DFT results

[r²SCAN+rVV10] CsNaNp2Cl8 (C2/m): magnitude of the Np spin magnetic moment with spin-orbit coupling = 3.54 Bohr magnetons, total spin moment (SOC included) = 7.76 μB per formula unit